Computed values

Q: What does DFT (PBEsol) give for HfZrNbN2 (space group R3m)?
A: The c33 is 414.8 GPa, the c44 is 131.8 GPa and the isotropic Poisson ratio (VRH) is 0.266.

Q: What does DFT (PBEsol) give for Ti6HfCN6 (space group R3m, rhombohedral)?
A: The c33 is 515.2 GPa, the c44 is 219.9 GPa and the isotropic Poisson ratio (VRH) is 0.221.

Q: What does DFT (PBEsol) give for WCr2 (space group P63/mmc)?
A: The c33 is 428.3 GPa, the c44 is 86.70 GPa, the isotropic Poisson ratio (VRH) is 0.367, the polycrystalline longitudinal elastic wave velocity v_l is 5.758 km s⁻¹, the polycrystalline shear wave velocity is 2.640 km s⁻¹ and the Θ_D (elastic) is 379.2 K.

Q: What does DFT (PBEsol) give for HfNb7Al2C6 (space group P3m1)?
A: The c33 is 363.8 GPa, the c44 is 171.3 GPa and the isotropic Poisson ratio (VRH) is 0.214.

Task: estimate the r2SCAN meta-GGA result for Ir2PtAl3 (space group P4/mmm, tetragonal).
Answer: c33 276.6 GPa, c44 109.4 GPa, isotropic Poisson ratio (VRH) 0.308, polycrystalline longitudinal elastic wave velocity v_l 5.264 km s⁻¹, polycrystalline shear wave velocity 2.775 km s⁻¹ and Θ_D (elastic) 385.0 K

Q: What does DFT (PBEsol) give for YZnNiGe2 (space group I-4m2)?
A: The c33 is 198.9 GPa, the c44 is 59.47 GPa, the isotropic Poisson ratio (VRH) is 0.286, the polycrystalline longitudinal elastic wave velocity v_l is 5.107 km s⁻¹, the polycrystalline shear wave velocity is 2.797 km s⁻¹ and the Θ_D (elastic) is 365.4 K.

Task: estimate the DFT (PBEsol) result for Sc3PdGa5 (space group P-62m, hexagonal).
Answer: c33 181.0 GPa, c44 87.67 GPa and isotropic Poisson ratio (VRH) 0.232

Q: What does DFT (PBEsol) give for Ti3SnC (space group P4/mbm, tetragonal)?
A: The c33 is 220.9 GPa, the c44 is 38.82 GPa, the isotropic Poisson ratio (VRH) is 0.353, the polycrystalline longitudinal elastic wave velocity v_l is 6.148 km s⁻¹, the polycrystalline shear wave velocity is 2.932 km s⁻¹ and the Θ_D (elastic) is 400.1 K.